Simulation summary

formula; space group; functional; result
La2Au7Zn12; P-3; r2SCAN meta-GGA; "Zn 3d electron count per atom (filled states) 10; band center ε_3d − EF of occupied Zn states -7.52 eV"
TlCrF3; P4/mbm; HSE06 hybrid DFT; calculated electronic band gap 2.4 eV
Ti2Co3Si; P6_3/mmc; r2SCAN meta-GGA; "shear modulus μ 98.6 GPa; Young modulus 257 GPa; Poisson coefficient 0.30; theoretical density 6.90 g/cc; bulk modulus 214 GPa; A^U 0.95"
BaGa(PO4)2; P-3; r2SCAN meta-GGA; E_form -2.5 eV atom⁻¹
AgZnF3; R-3; HSE06 hybrid DFT; "calculated minimum direct band gap 3.36 eV; calculated E_gap with SO coupling 3.29 eV"
Mg6Rh5Pd; Cmmm; r2SCAN meta-GGA; "real part of the dielectric constant at a wavelength of 633 nm -5.8; absorptive part ε2 of the complex permittivity for 633 nm light 15"
RbK2TaTe4; I-42m; r2SCAN+rVV10 shifted to the HSE06 gap; "long-wavelength limit of the optical refractive index n∞ 2.39; ε_inf 5.69; refractive index at 589 nm 2.90; zero-frequency electronic birefringence Δn(0) 0.004; birefringence value (Δn) at λ = 589 nm 0.039; absorption threshold for vertical transitions at α = 1 μm⁻¹ 1.91 eV"
GdPSeS3; P21/m; HSE06 hybrid DFT; calculated electronic band gap 2.6 eV